Calculated properties

nitrogen on the oxygen site near the Al2O3/Al0.25Ga0.75N(0001) interface, 1.7 Å from the N-face Al0.25Ga0.75N (000-1) interface (interface 2) into the amorphous Al2O3, bonded to 3 Al by HSE06 (remark: one site in one model; includes a wider rearrangement of the stack; not converged with the cell's size; this method missed its lab check) => +2/0 CTL relative to the Al0.25Ga0.75N VBM 0.80 eV, E_CBM(Al0.25Ga0.75N) − ε(+2/0) 2.92 eV, defect level (+2/0) above EV of a-Al2O3 1.69 eV, trap level (+2/0) below EC of a-Al2O3 3.75 eV
interfacial N dangling bond backed by two Al and one Ga, with F added, in Si3N4 on the polar faces of Al0.25Ga0.75N, d = 1.0 Å into Al0.25Ga0.75N, interface 2: N-polar Al0.25Ga0.75N(000-1)/Si3N4 by r²SCAN (remark: one site in one model; a lower structure may be missing; the passivant doesn't stay bonded at the defect; the defect moves or rebonds away from this site; a nearby site is lower; a lower state of another sort isn't counted; its depth differs with its charge; the same calculation in HSE06 missed its lab check) => 0/-1 CTL relative to the Al0.25Ga0.75N VBM 0.54 eV